With r²SCAN with HSE06 band edges, we obtain for interstitial Ar in hexagonal La2O3 [P-3m1] (remark: the carriers may be the host's own; a lower state may be missing; the guest may have taken a host atom's site; r2SCAN misplaces the host's 4f levels; the host's gap may be too narrow; the carriers probably lie mostly on the host's atoms) a (2+/0) defect level above the top of the valence band of 1.18 eV and a (2+/0) defect level below the bottom of the conduction band of 4.10 eV.